With LDA, we obtain for a neutral N monovacancy (site 1 of 2) in boron nitride (BN) [No. 187] (36-atom cell, N-rich growth conditions) (remark: doubtful: it includes the strain energy of another functional's geometry) an E_f of 8.7 eV. With LDA, we obtain for the (001) face of Mg2ZnO3 [No. 71] (13.6 Å slab) an ionization potential of 4.6 eV. Calculations on an isolated sheet of WMoS4 [No. 8] (2 monolayers) with PBE+D3(BJ) (remark: doubtful) yield an EA of 4.1 eV. With HSE06@PBE, we obtain for the (11-20) face of LiBSe2 [No. 156] (5.3 Å slab) an EA of 3.6 eV. Calculations on NbW3S4Te4 [No. 160] with r²SCAN+D3(BJ)-ATM (remark: doubtful: it includes the strain energy of another functional's geometry) yield a mixing energy relative to WSTe and NbSTe in the R3m structure of -2.758 meV per atom. With LDA, we obtain for an isolated sheet of chromium thiophosphate (CrPS4) [No. 12] (1 layer thick) a maximum local spin moment of 3.116 μB. Calculations on Na4MnN2S [No. 123] with MS2 yield a DOS near E_F (about ±0.4 eV) of 0.277 states/eV per atom. Calculations on Se substituting for P in Ga2Al2PAs3 [P-4m2] (1 in 4) with r2SCAN yield a calculated maximum bandgap in the neighbourhood of the Fermi energy of 1.462 eV and a calculated highest occupied to lowest unoccupied eigenvalue gap of 0.000 eV. With PBE, we obtain for a neutral Sb monovacancy in InAlPSb [No. 160] (cell size N_atoms = 28) a DOS near E_F (about ±0.4 eV) of 0.167 states/eV per atom. Calculations on the (100) face of K2PbPCl [No. 65] (9.8 Å slab) with r2SCAN yield a surface energy per unit area of 0.1 J/m^2. With r2SCAN, we obtain for Nb2SiN [No. 123] a V/N of 14 Å^3/atom. With SevenNet-l3i5 (machine-learned potential), we obtain for Cd2TiSnO6 [No. 146] an incompressibility of 135 GPa. With LDA, we obtain for Sn2CGe [No. 160] a length of lattice vector a of 3.871 Å, a lattice constant c of 19.70 Å, a volumetric mass density of 6.276 g/cm3, a mean nearest-neighbor separation of 2.301 Å and a shortest interatomic contact of 2.184 Å. With PBEsol, we obtain for the (110) surface of CoFe [Pm-3m] (11.9 Å film) a DOS near E_F (about ±0.2 eV) of 0.682 states/eV per atom, a spin polarisation near the Fermi level of -53.48 % and a maximum local spin moment of 2.826 μB. Calculations on InGaScN3 [No. 4] with PET-OMat-S+D3(BJ) (machine-learned potential) yield an incompressibility of 145 GPa. With HSE06, we obtain for the (110) face of CsCl-type cesium iodide [No. 221] (6.4 Å slab) a calculated energy band gap of 4.4 eV. Experiment gives bulk CsI (B2 (CsCl-type), Pm-3m) a band gap of 6.3 eV.